| crystal | system | theory | remark | shortest oxygen–chlorine distance, from the molecule to an inhibitor [Å] | precursor Ru height relative to the top of the undisturbed layer (highest heavy atom) [Å] | Bader net charge of the adsorbate [e] |
|---|---|---|---|---|---|---|
| clean Cu(111) surface | RuO4 adsorbed on a full inhibitor layer of trichloro(propyl)silane (bound by Si(nPr)Cl3 → SiC3H7Cl2* + Cl*; 2.0 per nm²), cell footprint 1.48 nm² | r2SCAN+rVV10 | it binds more strongly between the inhibitors | 3.18 | 0.8 | -0.34 |